Simulation summary

## MgCu2Zn10 (P-1), Co substituting for Cu (site 2 of 2), 1 in 4
r²SCAN+rVV10 results
density of states within about 0.4 eV of the Fermi level: 0.294 states/eV per atom